DFT results

cubic perovskite AlBiO3 was studied in r2SCAN, where its mean atomic volume equals 11 Å³/atom.
Within MACE-MPA-0 (machine-learned potential), AsClInLi in R3m is found to have a mean atomic volume of 27 Å³/atom.